Simulation summary

We ran LAK on r2SCAN geometries on an O atom (bonded to 3 In and 1 Ga; 2.59 Å from the defect) at an O vacancy (charge 0; the missing O was bonded to 4 In; nearest metals In at 1.6 Å, In at 2.2 Å, In at 2.2 Å, In at 2.6 Å and In at 3.6 Å) in indium gallium oxide (amorphous, 2 In per 1 Ga) (remark: such values missed their lab check; a learned potential made the glass) and found that its ¹⁷O quadrupole coupling constant (C_Q) is 2.79 MHz.

When a Ga atom (neighbours O at 1.78, 1.91 and 1.92 Å; H at 1.59 Å; nearest metal Ga at 2.97 Å; 1.59 Å from the defect) at an O vacancy holding one H (charge +1; as H on metal; the missing O was bonded to 4 Ga; nearest metals Ga at 1.9 Å, Ga at 2.2 Å, Ga at 2.3 Å, Ga at 2.5 Å and Ga at 3.3 Å) in indium gallium oxide (amorphous, 1 In per 5 Ga) is calculated with r2SCAN ΔSCF (remark: not checked against measurements; a learned potential made the glass; without the cell's charged background, about 0.2 eV higher per unit of positive charge), the Ga 2p BE shift vs. mean Ga BE of the defect-free film is -0.11 eV.